Computed values

[harmonic transition-state theory on rev-vdW-DF2] reaction Ru(C2H5)Cp(CO)2* → RuCp(CO)2* + C2H5* on Ru(0001) precovered with 10.1 O per nm², 1.59 nm² cell (remark: this method missed its lab check on clean surfaces' barriers; may be too fast, as any rise to the separated fragments isn't counted): log10 of the forward rate constant in s⁻¹ (200 °C) = 5.6, log10 of the forward rate constant in s⁻¹ (300 °C) = 7.1, log10 of the forward rate constant in s⁻¹ (400 °C) = 8.1
[harmonic transition-state theory on optB88-vdW//rev-vdW-DF2] Mo(CO)2* dissociation into Mo(CO)* and CO* on Mo(111) (remark: the same calculation in rev-vdW-DF2 missed its lab check on barriers; the saddle has no imaginary mode on a rigid slab): log10 of the forward rate constant in s⁻¹ (200 °C) = 9.7, log10 of the forward rate constant in s⁻¹ (300 °C) = 10.4, log10 of the forward rate constant in s⁻¹ (400 °C) = 10.9, log10 of the backward rate constant in s⁻¹ (300 °C, per site at unit coverages) = 10.5